Calculated properties

r2SCAN run on Tl3Cu2CdF9 (#164) finished: nearest-neighbour bond length d(Cu–F) = 2.02 angstrom, nearest-neighbour bond length d(Cd–F) = 2.22 angstrom, nearest-neighbour bond length d(Tl–F) = 2.92 angstrom
r2SCAN run on K5CmO5 (C2/m) finished: Cm–O nearest-neighbor distance = 2.09 angstrom, nearest-neighbour bond length d(K–O) = 2.57 angstrom
r2SCAN+rVV10 run on C8H9BrN2O4 (P-1) finished: nearest-neighbour bond length d(H–N) = 1.02 angstrom, nearest-neighbour bond length d(C–H) = 1.08 angstrom, nearest-neighbour bond length d(C–O) = 1.22 angstrom, nearest-neighbour bond length d(O–N) = 1.22 angstrom, nearest-neighbour bond length d(C–N) = 1.35 angstrom, nearest-neighbour C–C distance = 1.37 angstrom
r2SCAN run on CaMnGa4 (Pmma) finished: nearest-neighbour bond length d(Mn–Ga) = 2.39 angstrom, nearest-neighbour bond length d(Ca–Mn) = 2.99 angstrom
r2SCAN+U run on Li2CaNiF6 (#146) finished: nearest-neighbour bond length d(Li–F) = 1.90 angstrom, nearest-neighbour bond length d(Ni–F) = 2.01 angstrom, nearest-neighbour bond length d(Ca–F) = 2.21 angstrom
r2SCAN+rVV10 run on K2NiTe2 (#71) finished: nearest-neighbour bond length d(Ni–Te) = 2.53 angstrom, nearest-neighbour bond length d(K–Te) = 3.49 angstrom
r2SCAN+rVV10 run on RhTe2Br (#12) finished: nearest-neighbour bond length d(Rh–Te) = 2.60 angstrom, nearest-neighbour bond length d(Rh–Br) = 2.64 angstrom
r2SCAN run on Sc2ZrNi4Ge2Si2 (Immm) finished: nearest-neighbour bond length d(Ni–Si) = 2.35 angstrom, nearest-neighbour bond length d(Ni–Ge) = 2.42 angstrom, nearest-neighbour bond length d(Zr–Ge) = 2.73 angstrom, nearest-neighbour bond length d(Sc–Ni) = 2.75 angstrom